Simulation summary

Q: What does PBEsol on HSE06 geometries give for a Mg-for-B substitution in hexagonal BN (at the measured lattice, charge 0, spin 1/2, about C1 symmetry, nucleus: B with 3 N at 1.43 to 1.45 Å, 1.43 Å from the atom with the most spin)?
A: The isotropic ¹¹B hyperfine coupling a is -6.12 MHz, the axial ¹¹B hyperfine coupling b (A∥ = a + 2b) is 3.97 MHz, the quadrupole coupling eQVzz/h of ¹¹B is 3.35 MHz and the net spin on the atom (in its Voronoi cell) is 0.010 electrons.